Computed values

Formula	System	Theory	Remark	Shortest bond from adsorbate W to surface Si [Å]	Shortest bond from adsorbate W to surface W [Å]	Shortest bond from adsorbate Cl to surface Si [Å]	Shortest bond from adsorbate O to surface Si [Å]	Shortest bond from adsorbate O to surface W [Å]	Longest W-Cl bond length within the adsorbate [Å]
WO2Cl2 adsorbed on Si-terminated tetragonal WSi2(112) precovered with 5.6 I per nm²	1.24 nm² cell	rev-vdW-DF2	the surface itself rearranges; the layer rearranges into a lower form than its reference; an adsorbed state may be short-lived; may include a further rebuilding of the surface	2.54	3.04	2.20	1.76	2.10	2.58